When InGaZnO4 in the R3m structure with 11.1% Ti occupancy of the In positions (dopant density 1.4×10²¹ cm⁻³) (crystalline, separate Ga and Zn layers, periodic dopants (q = 0), undoped r2SCAN cell, w/o SOC) is calculated with HSE06 on r²SCAN geometries (remark: not checked against measurements), the mean energy of the majority-spin Ti d level in the conduction band (above the valence band edge) is 6.00 eV, the bottom of the majority-spin Ti d level in the conduction band (above the valence band edge) is 5.80 eV, the top of the majority-spin Ti d level in the conduction band (above the valence band edge) is 6.30 eV, the filling of the majority-spin Ti d level in the conduction band is 0.0 % and the share on Ti of the majority-spin Ti d level in the conduction band is 58 %.